First-principles data

At the PBEsol level, Cd4SeSTe2 (No. 39) shows a Θ_D (elastic) of 176.8 K.
According to HSEsol+SOC, CaSF (C2/m) has a Θ_D (elastic) of 349.2 K.
At the HSE06 level, TaPd2Au (I4/mmm) shows a Θ_D (elastic) of 296.5 K.
At the HISS level, MgWMn2B4 (Pmmm) shows a Θ_D (elastic) of 751.9 K.
At the PBEsol level, Ti6Bi2O (No. 12) shows a Θ_D (elastic) of 286.2 K.
According to LDA, Li6AsSb (No. 187) has a Θ_D (elastic) of 401.7 K.
According to HSE06, ScAlO3 (No. 11) has a Θ_D (elastic) of 710.8 K.
At the r²SCAN level, Ga2Se3S2 (No. 8) shows a Θ_D (elastic) of 265.5 K.
According to r²SCAN, Ni2AuIn4 (R-3m) has a Θ_D (elastic) of 222.3 K.
At the PBEsol level, MgHgZnS3 (No. 156) shows a Θ_D (elastic) of 242.1 K.
In the lab, ReO3 (Pm-3m) shows a Debye temperature of 544.8 K (cubic, single crystal, 300 K, from elastic constants, from Hill average of single-crystal elastic constants, ultrasonic pulse). At the PBEsol level, cubic ReO3 shows a Θ_D (elastic) of 593.1 K.
At the PBEsol level, Lu6Zn4CdSi (No. 65) (using the Sc6Zn4CdSi cell parameters) shows a Θ_D (elastic) of 267.5 K.